First-principles data

When the etch step (*O)3Si(CF3) + HCl(g) → (*O)3SiCl + CHF3(g) (HCl replacing CF3) on α-cristobalite SiO2 cut along the (101) plane and hydroxylated to 4.9 Q³ Si–OH groups per nm² (cell area 1.63 nm²) is calculated with HSE06-D3(BJ)//r²SCAN+rVV10 with a CCSD(T) cluster correction (remark: not checked against measurements), the initial-state adsorption energy E_ad (negative for binding) is -0.40 eV.